Calculated properties

With r2SCAN+rVV10, we obtain for the reaction SiHCl3(g) + H* → SiHCl2* + HCl(g) (exchange with a surface group; the two bonds swap partners) at a surface Ge atom on H-covered Ge(110) (1.36 nm² cell) a difference in zero-point energy between the transition state and the adsorbed state of -0.07 eV, a ZPE correction to the apparent activation barrier, measured from the separated reactants of -0.06 eV, a change in the pre-reaction adsorption energy on including ZPE of 0.01 eV and a change in the reaction energy on including ZPE, for separated reactants going to separated products of -0.04 eV.

Calculations on the reaction C3H8(g) → CH(CH3)2* + H* (dissociative adsorption; CH(CH3)2 goes to the Ga adatom and H to the N rest atom) at an adatom and the nearest rest atom (bare Ga and bare N) on clean GaN(000-1)-2×2 with Ga adatoms (1.05 nm² cell) with r2SCAN+rVV10 yield a difference in zero-point energy between the transition state and the adsorbed state of -0.14 eV, a ZPE correction to the apparent activation barrier, measured from the separated reactants of -0.14 eV, a change in the pre-reaction adsorption energy on including ZPE of 0.00 eV and a zero-point energy correction to the reaction energy from the separated reactants to the product of 0.05 eV.

Calculations on the etch step (*Si)2(*SiCl)Si• + HBr(g) → (*Si)2(*SiCl)SiBr + H(g) (the dangling bond taking Br from HBr) on Si(100)-(2×1), with one Cl on each dimer atom (1.18 nm² cell) with r2SCAN+rVV10 yield a ZPVE correction to the activation barrier from the adsorbed state of -0.14 eV, a zero-point vibrational energy correction to the TS energy, with separated reactants as the zero of energy of -0.11 eV, a ZPE contribution to the adsorption energy of the unreacted adsorbed state of 0.03 eV and a zero-point correction to ΔE_r, non-interacting reactants to non-interacting products of -0.13 eV.

With r2SCAN+rVV10, we obtain for the reaction Cl* + H* → HCl(g) (recombinative desorption) at the two atoms of one dimer (Ge-Cl and Ge-H) on pseudomorphic Si0.5Ge0.5(001)-2×1 on the Si lattice (−2.0% strain), with co-adsorbed H on sites surrounding the reaction site (surface supercell of 2.36 nm²) (remark: one random arrangement of the alloy) a zero-point energy correction to the activation energy of -0.06 eV and a zero-point energy correction to the reaction energy to the separated products of -0.06 eV.

Calculations on the etch step *ReCl3 + *Cl → ReCl4(g) (the Re is an adatom, and takes Cl from the terrace) on Re(0001) with a terrace Cl density of 5.7 per nm² (cell area 1.05 nm²) with r2SCAN+rVV10 yield a ZPE correction to the activation energy of -0.01 eV.

Calculations on the reaction O-H* + (O)2HfCl2* → (O)3HfCl* + HCl (later ligand exchange; following O-H* + HfCl4 → O-HfCl3* + HCl and then O-H* + O-HfCl3* → (O)2HfCl2* + HCl; the grafted Hf is bonded to two O and one OH of the surface) on amorphous SiO2 surface with an OH density of 4.1 nm⁻² (surface supercell of 1.45 nm²) with r2SCAN+rVV10 (remark: one patch of a glass that a learned potential made) yield a zero-point energy correction to the activation energy of -0.12 eV and a zero-point energy correction to the reaction energy to the separated products of -0.15 eV.

With r2SCAN+rVV10, we obtain for the reaction Ga (adatom) + Si (top layer) → Ga (top layer) + Si (adatom) (an adatom's exchange into the top layer) on clean Si(001)-2×1, strained by −3.0% in its plane (2.22 nm² cell) (remark: a bare dimer is flat rather than buckled in some state; a structure isn't fully relaxed) a zero-point energy correction to the activation energy of -0.03 eV.

With r2SCAN+rVV10, we obtain for the reaction B2H6(g) → BH3* + BH3(g) (dissociative adsorption) at the two atoms of one dimer (bare Ge and bare Ge) on otherwise H-covered Si0.75Ge0.25(001)-2×1, strained to the lattice of Si (−1.0%) (2.36 nm² cell) (remark: one random arrangement of the alloy; the saddle covers only part of the step) a difference in zero-point energy between the transition state and the adsorbed state of -0.08 eV and a ZPE correction to the apparent activation barrier, measured from the separated reactants of -0.05 eV.

Calculations on the reaction O2 → O* + O* (dissociative adsorption) on bare Rh(111) (0.99 nm² cell) with r2SCAN+rVV10 (remark: r2SCAN+rVV10's magnetism here may be an artefact) yield a difference in zero-point energy between the transition state and the adsorbed state of -0.04 eV, a ZPE correction to the apparent activation barrier, measured from the separated reactants of 0.01 eV, a change in the pre-reaction adsorption energy on including ZPE of 0.04 eV and a zero-point energy correction to the reaction energy from the separated reactants to the product of 0.05 eV.

With r2SCAN+rVV10, we obtain for the etch step SF6(g) → 3 F (each on 1 W) + SF3 (near the surface, with no covalent bond to it), where the SF3 is held as a cation (SF6 breaking its S-F bond) on clean W(110) surface (cell area 1.13 nm²) a ZPVE correction to the activation barrier from the adsorbed state of -0.10 eV, a zero-point vibrational energy correction to the TS energy, with separated reactants as the zero of energy of -0.09 eV, a ZPE contribution to the adsorption energy of the unreacted adsorbed state of 0 eV and a zero-point energy correction to the reaction energy, from separated reactants to product of -0.15 eV.

With r2SCAN+rVV10, we obtain for the reaction Si2H6(g) → SiH3* + SiH3* (dissociative adsorption; SiH3 goes to the P atom and SiH3 to the In atom) at the two atoms of one dimer (bare In and bare P) on bare InP(001)(2×4) mixed-dimer surface (surface supercell of 2.77 nm²) a difference in zero-point energy between the transition state and the adsorbed state of -0.06 eV, a ZPE correction to the apparent activation barrier, measured from the separated reactants of -0.03 eV, a change in the pre-reaction adsorption energy on including ZPE of 0.03 eV and a zero-point energy correction to the reaction energy from the separated reactants to the product of -0.02 eV.

With r2SCAN+rVV10, we obtain for the reaction N-H* + WCl5 → N-WCl4* + HCl (first ligand exchange) on β-Si3N4(0001) with 6.0 NH2 and 6.0 NH per nm² (1.50 nm² cell) a zero-point correction to the activation barrier (from an intermediate) of -0.03 eV, a ZPE correction to the apparent activation barrier, measured from the separated reactants of 0.00 eV and a change in the pre-reaction adsorption energy on including ZPE of 0.06 eV.

Calculations on the etch step *TiBr + HBr(g) → *TiBr-Br + H (on 1 O) (HBr splitting its H-Br bond; once the site has reacted with 1 HBr) on pristine rutile TiO2(110) (cell area 1.15 nm²) with r2SCAN+rVV10 (remark: sensitive to the slab's thickness; the saddle covers only a later part of the step) yield a ZPVE correction to the activation barrier from the adsorbed state of -0.03 eV and a zero-point vibrational energy correction to the TS energy, with separated reactants as the zero of energy of 0.03 eV.

Calculations on the etch step (*NH)(*O)SiF2 + HCl(g) → (*O)SiClF2···*NH2 (HCl adding across the Si-N back bond; once the site has reacted with 1 HF) on amorphous Si2N2O with NH2, OH and NH surface densities of 1.7, 3.4 and 3.4 nm⁻², respectively (before the step, the reacting Si has bonded neighbors F at 1.58 and 1.60 Å, O at 1.62 Å and N at 1.68 Å, simulation cell area 1.18 nm²) with r2SCAN+rVV10 (remark: one patch of a glass that a learned potential made; one site of one small amorphous model; other bonds change too; the saddle covers only a later part of the step; the surface is metastable, as it has a lower form) yield a zero-point correction to the activation barrier (from the start of the path) of -0.01 eV and a change in zero-point energy from the separated reactants to the transition state of 0.17 eV.

Calculations on the etch step *IrBr + *Br → IrBr2(g) (the Ir is an adatom, and takes Br from the terrace) on Ir(111) with a terrace Br density of 1.0 per nm² (cell area 1.02 nm²) with r2SCAN+rVV10 (remark: the saddle may be that of another motion) yield a ZPE correction to the activation energy of -0.01 eV.

Calculations on the reaction O-H* + Ta(NtBu)(NEt2)3 → O-Ta(NtBu)(NEt2)2* + HNEt2 (first ligand exchange) on hydroxylated monoclinic-phase HfO2 (-111), OH site density 2.3 per nm² terminal plus 2.3 per nm² bridging (surface supercell of 1.31 nm²) with r2SCAN+rVV10 yield a difference in zero-point energy between the transition state and the adsorbed state of -0.08 eV, a ZPE correction to the apparent activation barrier, measured from the separated reactants of -0.08 eV, a change in the pre-reaction adsorption energy on including ZPE of 0.01 eV and a change in the reaction energy on including ZPE, for separated reactants going to separated products of 0.00 eV.

Calculations on the reaction CH3Cl(g) → CH3* + Cl* (dissociative adsorption; CH3 goes to the Si atom and Cl to the C atom) at an atom of a step's edge and the lower terrace's nearest (bare Si and bare C) on otherwise H-covered 4H-SiC(000-1) with bilayer steps (2.62 nm² cell) with r2SCAN+rVV10 yield a difference in zero-point energy between the transition state and the adsorbed state of -0.07 eV, a ZPE correction to the apparent activation barrier, measured from the separated reactants of -0.02 eV, a change in the pre-reaction adsorption energy on including ZPE of 0.05 eV and a zero-point energy correction to the reaction energy from the separated reactants to the product of 0.07 eV.

With r2SCAN+rVV10, we obtain for the etch step *Co + *Br → CoBr(g) (the Co is an adatom, and takes Br from the terrace) on Co(0001) with a terrace Br density of 1.2 per nm² (cell area 0.84 nm²) a ZPE correction to the activation energy of -0.01 eV.

With r2SCAN+rVV10, we obtain for the reaction AsH3(g) → AsH2* + H* (dissociative adsorption) at the two atoms of one dimer (bare Si and bare Si) on adsorbate-free Si(001)-(2×1) with one Sb atom immediately below the reaction site (surface supercell of 2.36 nm²) (remark: its electronic state is in doubt) a difference in zero-point energy between the transition state and the adsorbed state of -0.08 eV and a change in the pre-reaction adsorption energy on including ZPE of 0.07 eV.

With r2SCAN+rVV10, we obtain for the reaction H* + H* → H2(g) (recombinative desorption) at neighbouring atoms of two dimers in one row (Ge-H and Ge-H) on otherwise clean Ge(001) 2×1 surface with one substitutional B atom dimerised with the first atom (surface supercell of 2.56 nm²) a zero-point energy correction to the activation energy of -0.11 eV and a zero-point energy correction to the reaction energy to the separated products of -0.13 eV.

With r2SCAN+rVV10, we obtain for the ligand transfer O* + SF4 → O-SF3* + F*, which hands F to a top Zn atom (originally bonded to 3 O) on bare wurtzite ZnO(10-10) (1.34 nm² cell) a ZPVE correction to the activation barrier from the adsorbed state of 0.00 eV, a zero-point vibrational energy correction to the TS energy, with separated reactants as the zero of energy of -0.01 eV, a ZPE contribution to the adsorption energy of the unreacted adsorbed state of -0.01 eV and a zero-point energy correction to the reaction energy, from separated reactants to product of 0.00 eV.